DFT results

As measured, ScAlO3 (perovskite, Pnma) has a shear modulus of 140 GPa (isotropic aggregate).
Q: What does GGA-PBE give for ScAlO3 [R-3]?
A: The hole mass (harmonic mean over directions) is 2.071 m_e, the shear modulus (Hill average) is 96.38 GPa, the Young's modulus (Hill average) is 248.7 GPa, the elastic constant C11 is 350.6 GPa and the elastic constant C12 is 158.6 GPa.

Q: What does r²SCAN+rVV10 give for TiSn2S3Se3 [R3] (remark: doubtful: the gap is so narrow that the bands may be inverted)?
A: The hole mass (harmonic mean over directions) is 0.455 m_e.

Q: What does revTPSS give for ordered Bi2S2.5Te0.5 [C2/m]?
A: The hole mass (harmonic mean over directions) is 0.347 m_e.

Q: What does vdW-DF-cx give for KRb2AgCr2O8 [P-3m1] (remark: doubtful)?
A: The hole mass (harmonic mean over directions) is 4.746 m_e.

Q: What does non-SCC DFTB+LJ (tight binding) give for a sheet of r-BN (thickness of 2 layers)?
A: The hole mass (harmonic mean over directions) is 0.641 m_e.

Q: What does PBE+U give for ordered HfMo0.5W0.5O5 [Pm] (remark: doubtful)?
A: The hole mass (harmonic mean over directions) is 2.654 m_e.

Task: estimate the r²SCAN+rVV10 result for Ge2BiSb3Te8 [Pm] (remark: doubtful: the gap is so narrow that the bands may be inverted).
Answer: hole mass (harmonic mean over directions) 0.305 m_e

Task: estimate the r²SCAN result for Mg4AsBr4Cl [P-6].
Answer: hole mass (harmonic mean over directions) 2.138 m_e, shear modulus (Hill average) 11.10 GPa, Young's modulus (Hill average) 29.89 GPa, energy of mixing from Mg4AsCl5 and Mg4AsBr5 in the P-62m structure -2.639 meV/atom and Poisson's ratio (Hill average) 0.347

Task: estimate the GGA-PBEsol result for SnGe2N4 [P21/m] (remark: doubtful).
Answer: hole mass (harmonic mean over directions) 4.973 m_e

Task: estimate the r²SCAN result for ordered Sn0.25Si0.75O2 [Immm].
Answer: hole mass (harmonic mean over directions) 1.352 m_e

Q: What does r²SCAN give for ordered Sn0.5Si0.5O2 [P2] (remark: doubtful)?
A: The hole mass (harmonic mean over directions) is 2.920 m_e.

Q: What does GGA-PBEsol give for Sc5InN6 [C2/m]?
A: The hole mass (harmonic mean over directions) is 0.475 m_e, the shear modulus (Hill average) is 144.6 GPa and the Young's modulus (Hill average) is 351.8 GPa.